We ran PBEsol on HSE06 geometries on an Ir$_{i}$ center in beta-silicon nitride (charge +1, spin 1, about S6 symmetry, nucleus: Ir with 6 N at 2.46 Å and 6 Si at 2.81 Å, part of the defect and with the most spin) (remark: transition-metal guests' couplings missed their lab check; much of the isotropic part may be the PAW potential's error; the PAW potential made test molecules' isotropic parts too large; the orbital term is left out, and may be large; the isotropic part lacks core polarization) and found that its A$_{iso}$(¹⁹³Ir) is -95.5 MHz.